Calculated properties

Ge1 Mo1 Si1 (110) surface (space group P4/mmm), 6.9 Å thick film | hybrid DFT (HSE06) | calculated energy gap 0.0 eV
Cd2 Mg1 Se3 (space group Imm2) | hybrid DFT (HSE06) | calculated energy gap 2.1 eV